Computed values

According to DFT (r2SCAN), an In atom (neighbours O at 2.02, 2.09, 2.11, 2.17 and 2.22 Å; nearest metal Zn at 3.04 Å; 4.54 Å from the defect) at interstitial H (charge 0; as H on metal; nearest metals Zn at 1.7 Å, Zn at 1.9 Å, In at 2.7 Å, Ga at 2.9 Å and Ga at 3.1 Å) in amorphous InGaZnO4 generated with a cooling rate of 270 K/ps (remark: a learned potential made the glass; the structure isn't a minimum in HSE06; this form is never the stable one in HSE06) has an integrated s spin density within the atom's PAW sphere of -0.001 electrons, a p-projected spin density integrated over the atomic PAW sphere of 0.000 electrons and a net spin of d character in the atom's projector augmented-wave sphere of 0.001 electrons. At the transition-state theory on HSE06-D3(BJ)//r2SCAN+rVV10 level, the reaction Ru(tmm)(CO)3 → Ru(tmm)(CO)2* + CO (Ru(tmm)(CO)3 = tricarbonyl(trimethylenemethane)ruthenium) at a full inhibitor layer of (dimethylamino)dimethyl(octyl)silane (bound by SiMe2(nOct)(NMe2) + H* → SiC10H23* + C2H7N; 0.7 per nm²) on methylated a-SiO2 representing SiOCH, with surface densities of 2.8 nm⁻² for Si-CH3 and 1.4 nm⁻² for OH (at a gas pressure of 10 Pa, in a 1.45 nm² simulation cell) (remark: not checked against measurements; one patch of a glass that a learned potential made; the slab may have a lower form; with estimated vibrations) shows a common logarithm of the net per-site reaction rate in s⁻¹ at 150 °C, competition from other reactions ignored of -18.2, a common logarithm of the net per-site reaction rate in s⁻¹ at 250 °C, competition from other reactions ignored of -14.8 and a common logarithm of the net per-site reaction rate in s⁻¹ at 350 °C, competition from other reactions ignored of -12.5.